DFT results

Ti2GaC MAX phase [P63/mmc] by SevenNet-0 (machine-learned potential) -> V/N 13.8 Å^3/atom
Sc2AlGaN4 [Pm], superlattice period 3 + 3 by PBEsol -> calculated band gap Eg 2.60 eV
Fe6SiGe [Pm-3], superlattice period 1 + 1 by PET-OMat-S (machine-learned potential) -> Hill shear modulus 81.16 GPa, Young's modulus E in the Hill approximation 207.7 GPa, highest phonon frequency at q = 0 for the cell used in the calculation 369.9 cm^-1, Poisson's ratio (Hill) 0.280, longitudinal sound velocity vl (polycrystalline) 5.857 km/s, shear sound speed (polycrystalline) 3.239 km/s
MoFePt2 [P4/mmm] by r2SCAN -> V/N 14.5 Å^3/atom
Ta2NiRh [P2/m], 4 + 4 superlattice by r²SCAN+rVV10 -> formation energy per atom -0.29 eV atom⁻¹
TlInSn2Bi2 [Pm], superlattice period 1 + 1 by optB86b-vdW (remark: doubtful: it includes the strain energy of another functional's geometry) -> formation energy per atom 0.02 eV atom⁻¹
TiCu2 [P6/mmm] by EAM (force field) -> Hill shear modulus 43.30 GPa, Young's modulus E in the Hill approximation 114.0 GPa, C11 190.5 GPa, C12 78.84 GPa, C13 47.98 GPa, C33 200.5 GPa
ZrCuSi [Pnma] by PBEsol -> DOS near EF (about ±0.4 eV) 0.447 states/eV per atom